DFT results

We ran HSE06 on interstitial H near the interface of monoclinic ZrO2(001) on amorphous SiO2 (0.1 Å into the amorphous SiO2 from interface 1, bonded to 1 O at charge +1, bonded to 1 Si + 1 Zr at charge -1) (remark: one site in one model; one charge is only metastable; the H stays a proton, with its electrons on the stack's own atoms; a charge may be bound only by the small cell; this method missed its lab check) and found that its defect level (+1/0) measured from the valence band edge of monoclinic ZrO2 is 5.22 eV, its ε(+1/0) below the conduction band minimum of monoclinic ZrO2 is -0.01 eV, its (+1/0) charge transition level above the a-SiO2 VBM is 5.76 eV and its EC − Et (+1/0, a-SiO2) is 1.72 eV.